tetragonal RbCuC2 (P4/mmm) by hybrid DFT (HSE06) → calculated band-gap energy 3.13 eV